r2SCANh+SOC run on TiPtS3Se (space group Cm), neutral Ti vacancy, 36-atom cell finished: theoretical energy separation between the highest filled and lowest empty states = 0.573 eV
HSE06 run on PbSn3Se4 (space group Cmmm) finished: theoretical energy separation between the highest filled and lowest empty states = 0.065 eV